Computed values

DFT (r2SCAN) predicts that Co at the symmetric Σ9 (221)[1-10] tilt GB in Cu (fcc) (substitutional at Cu site, 5.21 solute atoms/nm²) (remark: the solute's site lies off the boundary plane) has a closest Co-Cu approach of 2.45 Å, a minimum Co-Co internuclear distance of 2.53 Å, a Bader-analysis charge state of the cobalt solute (negative = electrons gained) of 0.15 e, an extra boundary-normal displacement of the grains compared with the clean boundary (positive = expansion) of 0.01 Å and a Co solute magnetic moment of 1.79 μ_B.